At the PBEsol level, ordered Y$_2$Hf$_{1.5}$Zr$_{1.5}$O$_9$ (Cm, No. 8) (pressurized to 7.5 GPa) shows a volume per atom of 13.3 Å³/atom. At the r2SCAN+D4 level, C$_4$H$_7$BrINTe$_2$ (Cc, No. 9) (pressurized to 3 GPa) shows an electron effective mass of 1.67 mₑ. At the r2SCAN level, intermetallic Cu$_2$Ni$_3$Sn$_2$ (C2/m, No. 12) ((001)-plane biaxial strain: +0.75%) shows a DOS within ~0.2 eV of E$_F$ of 0.562 states/eV per atom, a ΔE vs. the undeformed cell of 0.847 meV per atom and an average in-plane normal stress (+ tensile, − compressive) of 1.143 GPa. According to r2SCAN, Co6TiSi4 (P-6m2) (at 8 GPa) has a relative volume variation of -3.202 %. According to PBEsol, MnFe2Pd2Ni7 (Pmm2) has a net spin moment of 1.18 Bohr magnetons per atom. According to r2SCAN, intermetallic TaMnAu$_6$ (C2/m, No. 12) has a net spin moment of 0.55 Bohr magnetons per atom. At the LDA level, manganese rhodium cobalt silicide (MnRhCoSi) (F$\bar{4}$3m, No. 216) shows a calculated energy gap of 0.00 eV. At the SCAN+rVV10 level, thallium ytterbium oxide (TlYbO$_2$) (R$\bar{3}$m, No. 166) shows an electron effective mass of 0.59 mₑ. According to r2SCAN, Ruddlesden–Popper Sr$_3$Ti$_2$O$_7$ (I4/mmm, No. 139) ((110)-plane biaxial strain: -1.5%) has an electron effective mass of 0.63 mₑ. According to PBEsol, Sc2In2GaN5 (R3m) (at 20 GPa) (remark: doubtful) has a harmonic average of the effective mass of holes over crystal directions of 0.433 mₑ. At the LAK level, intermetallic ZrCd$_3$ (Pm$\bar{3}$m, No. 221) shows a ΔH$_f$ of -0.06 eV/atom. At the r2SCAN+D3(BJ) level, hafnium vanadium tin sulfide (HfV$_2$SnS$_8$) (P2/m, No. 10) (FM state) shows a volume per atom of 20.2 Å³/atom. According to PBEsol, magnesium lutetium nickel phosphide (MgLuNi$_2$P$_2$) (P$\bar{3}$m1, No. 164) has a ΔH$_f$ of -0.93 eV/atom. At the HLE16 level, thallium iron selenide (Tl$_2$FeSe$_2$) (Ibam, No. 72) (lattice parameters set to K$_2$FeSe$_2$ values) shows a largest local spin magnetic moment μ$_{spin}$ of 3.352 μ_B. According to HSE06+D3, Mg2CdI6 (C2/m) (at 4 GPa) has an electron effective mass of 0.48 mₑ. At the TM level, SrCu2GeSe4 (I-42m) (remark: doubtful: the gap is so narrow that the bands may be crossed or inverted) shows a calculated direct band gap of 0.070 eV.